Computed values

With rev-vdW-DF2, we obtain for C diffusion along the coincidence interface of Cu(111) with two sheets of 2H-MoS2 (19:12 surface unit cells, twist angle 6.6°, in-plane strain in MoS₂ of -0.2% and -0.2%) (remark: the same calculation in r2SCAN missed its lab check; an idealized interface) a ΔE_sub of C relative to the most stable C state there of 0.59 eV and a relative energy of interstitial C, referenced to the most stable C state there of 0.00 eV.